DFT results

Ti(0001) (P63/mmc) contact to Ag3AsS4(010) (Pmn21)
functional: r2SCAN+rVV10 with HSE06 band edges
remark: this method failed a lab check: a barrier's change between two metals on one substrate
Schottky barrier Φn: 0.907 eV
Schottky barrier Φp: 0.682 eV

Au(111) (Fm-3m) contact to InNbO4(110) (P2/c), coincidence cell 2
functional: r2SCAN+rVV10 with HSE06 band edges
remark: this method failed a lab check: a barrier's change between two metals on one substrate
Schottky barrier Φn: 2.07 eV
Schottky barrier Φp: 2.80 eV

LaRh(010) (Cmcm) contact to SrO(100) (Fm-3m)
functional: r2SCAN+rVV10 with HSE06 band edges
remark: this method failed a lab check: a barrier's change between two metals on one substrate
Schottky barrier Φn: 0.642 eV
Schottky barrier Φp: 4.13 eV

W2B(001) (I4/mcm) contact to Sr2Sn(001) (Pnma)
functional: r2SCAN+rVV10 with HSE06 band edges
remark: this method failed a lab check: a barrier's change between two metals on one substrate
Schottky barrier Φn: 0.222 eV
Schottky barrier Φp: 0.306 eV

Ti/InAs(001)
functional: r2SCAN with HSE06 band edges
remark: this method failed a lab check: a barrier's change between two contacts on one III–V crystal; this method failed a lab check: a barrier's change between two nitrides or other such compounds on Si or Ge
Schottky barrier Φn: -0.424 eV
Schottky barrier Φp: 0.674 eV

Ta(110) (Im-3m) contact to Zr3GeO8(101) (I-42m), coincidence cell 2
functional: r2SCAN+rVV10 with HSE06 band edges
remark: this method failed a lab check: a barrier's change between two metals on one substrate
Schottky barrier Φn: 1.33 eV
Schottky barrier Φp: 4.38 eV

Rh(100) (Fm-3m) contact to InP(110) (F-43m), coincidence cell 4
functional: r2SCAN+rVV10 with HSE06 band edges
remark: this method failed a lab check: a barrier's change between two metals on one substrate
Schottky barrier Φn: 0.741 eV
Schottky barrier Φp: 0.640 eV
experiment: Rh on InP: Schottky barrier for holes 0.82 eV (p-type, in hydrogen atmosphere)

Al(110) (Fm-3m) contact to CsAu(110) (Pm-3m)
functional: r2SCAN+rVV10 with HSE06 band edges
remark: this method failed a lab check: a barrier's change between two metals on one substrate
Schottky barrier Φn: -0.159 eV
Schottky barrier Φp: 1.23 eV

Nb2Se3(10-1) (P21/m) contact to BaF2(110) (Fm-3m)
functional: r2SCAN+rVV10 with HSE06 band edges
remark: this method failed a lab check: a barrier's change between two metals on one substrate
Schottky barrier Φn: 4.33 eV
Schottky barrier Φp: 4.50 eV

LaTe(100) (Fm-3m) contact to PbF2(110) (Fm-3m)
functional: r2SCAN+rVV10 with HSE06 band edges
remark: this method failed a lab check: a barrier's change between two metals on one substrate
Schottky barrier Φn: 1.54 eV
Schottky barrier Φp: 3.88 eV

ThN(111) (Fm-3m) contact to PbO(100) (Pbcm)
functional: r2SCAN+rVV10 with HSE06 band edges
remark: this method failed a lab check: a barrier's change between two metals on one substrate
Schottky barrier Φn: 0.200 eV
Schottky barrier Φp: 2.70 eV

monolayer SnS2 on WSi2(110)
functional: r2SCAN+rVV10 with HSE06 band edges
remark: the sheet didn't stay whole; this method failed a lab check: a barrier's change between two contacts, against spectra
Schottky barrier Φn: 0.413 eV
Schottky barrier Φp: 2.05 eV

TiN/Ga2AsP(110)
functional: r2SCAN with HSE06 band edges
remark: this method failed a lab check: a barrier's change between two contacts on one III–V crystal; this method failed a lab check: a barrier's change between two nitrides or other such compounds on Si or Ge
Schottky barrier Φn: 0.701 eV
Schottky barrier Φp: 1.11 eV

AuSn4(110) (Ccce) contact to SiC2N4(100) (Pn-3m), coincidence cell 2
functional: r2SCAN+rVV10 with HSE06 band edges
remark: this method failed a lab check: a barrier's change between two metals on one substrate
Schottky barrier Φn: 2.96 eV
Schottky barrier Φp: 2.60 eV

Pd(001) on ZrO2(−111) (baddeleyite structure)
functional: r2SCAN+rVV10 with HSE06 band edges
Schottky barrier Φn: 2.13 eV

YSi2(10-10) (P6/mmm) contact to CdS(110) (F-43m)
functional: r2SCAN+rVV10 with HSE06 band edges
remark: this method failed a lab check: a barrier's change between two metals on one substrate
Schottky barrier Φn: 0.232 eV
Schottky barrier Φp: 1.88 eV